DFT results

We ran HISS on rhombohedral Ti₂GeC (space group R3m) and found that its mean density of states in a window of roughly ±0.2 eV centred on EF is 0.298 states/eV per atom and its ⟨vF⟩ is 6.738 10⁵ m/s.
When H2MgO2 (brucite, P-3m1) is measured, the static permittivity is 8.9. When monoclinic H₂MgO₂ (space group Cm) is calculated with GGA-PBEsol, the ε(0) is 6.8.
When W3Cr (space group Fm-3m) is calculated with PBEsol+DMFT, the largest local d moment surviving at long times in the paramagnet is 0.169 Bohr magnetons, the largest instantaneous d-shell magnetic moment is 1.900 Bohr magnetons and the effective mass enhancement is 1.116.
When orthorhombic Ta₂NbHfGe₂ (space group Cmcm) (at 5 GPa) is calculated with PET-MAD-S 1.6 (machine-learned potential) (remark: without LO-TO splitting), the highest-frequency Γ mode without LO–TO splitting is 276 1/cm.
When TiRuSi (space group Pnma) is calculated with mBEEF, the mean density of states in a window of roughly ±0.4 eV centred on EF is 0.428 states/eV per atom.
We ran LDA (VWN) on orthorhombic Cu₂Y₃ (space group Cmmm) and found that its mean density of states in a window of roughly ±0.2 eV centred on EF is 1.042 states/eV per atom.
We ran HSE on tetragonal ZnAuZrHf (space group P4mm) and found that its theoretical E_gap is 0.00 eV.
We ran HSE on rhombohedral AlZnPTe (space group R3m) and found that its theoretical minimum direct band gap is 2.005 eV.